tetragonal CaLu2Ru (P4/mmm, No. 123) by DFT-PBEsol → product of resistivity and electron mean free path in the ab plane 28.31 10⁻¹⁶ Ω m², product of resistivity and electron mean free path along the c direction 16.10 10⁻¹⁶ Ω m², Poisson's ratio (Hill) 0.258, longitudinal sound speed in the polycrystalline material 3.411 km s⁻¹, vt (polycrystal) 1.948 km s⁻¹, Debye temperature from elastic constants 218.9 K
Ba2MgCu (R3m) by DFT-r2SCAN → product of resistivity and electron mean free path in the ab plane 20.48 10⁻¹⁶ Ω m², product of resistivity and electron mean free path along the c direction 27.73 10⁻¹⁶ Ω m²